First-principles data

## Cu₂Ba (Fd-3m)
DFT-LDA results
Poisson's ratio (Voigt–Reuss–Hill average): 0.356
polycrystalline longitudinal elastic wave velocity vl: 3.360 km/s
polycrystalline transverse sound velocity: 1.587 km/s
Debye temperature from elastic constants: 198.8 K